Q: What does DFT (r2SCAN) give for neutral Zr$_\text{Ag}$ in AgAlZr$_2$ in P4/mmm (vs. pure elements, 32 atoms/cell)?
A: The energy of formation is 0.94 eV.